Calculated properties

According to DFT (PBEsol), K2NiF4-type Ba2PbO4 (001) (13.3 Å thick layer) has an average nearest-neighbor distance ⟨d_NN⟩ of 2.301 Å, a separation of the film's two opposite outermost atomic planes of 10.87 Å and a minimum interatomic distance of 2.120 Å. At the RPBE level, layered hexagonal AlN (11-20) (9.9 Å thick layer) (remark: doubtful: it includes the strain energy of another functional's geometry) shows a γ_surf of 1.7 J/m^2.